According to r2SCAN, O-segregated Ru(0001)/TiN(001) coincidence interface (most compressed Ru site substituted (one solute per 1.01 nm²), 16:11 commensurate cells, misorientation 4.3°, TiN strains 3.1% and -0.2%) (remark: not checked against measurements; an idealized interface, with no sites tried inside the TiN) has a segregation energy from an interstitial site in bulk Ru (negative if bound) of -0.84 eV.
At the HSE06 (partly with r2SCAN force constants) + Boltzmann transport (3- and 4-phonon and isotope scattering) level, zincblende GaSb (F-43m, no. 216) (remark: only informally compared with measurements) shows a lattice thermal conductivity at 200 K of 66.5 W/(m K), a lattice thermal conductivity at 300 K of 40.8 W/(m K), a lattice thermal conductivity at 400 K of 29.1 W/(m K) and a lattice thermal conductivity at 600 K of 17.7 W/(m K). In experiments on it, the thermal conductivity is 0.33 W/(cm K) (cubic, 300 K).
According to rev-vdW-DF2, the band of the Si-H stretch of SiH bonded to Ge and two Si (one mode per cell) at the reacting site before the step Cl* + H* → HCl(g) (at two bonded surface atoms (Si-Cl and Ge-H)) on otherwise H-terminated Si(110) (cell area 1.3 nm²) has a harmonic wavenumber of 2081 cm-1.
At the LDA level, antipolar o-HfO2 (Pbca) with 3.12% Mg cation substitution compensated by 1.56% vacancies on the O sublattice (polar-phase (111) in-plane lattice, ε∥ = 0%, this phase in its lowest-energy epitaxial orientation, single quasirandom Hf31MgO63 supercell) (remark: not checked against measurements) shows a calculated band gap (counting any defect levels) of 3.81 eV.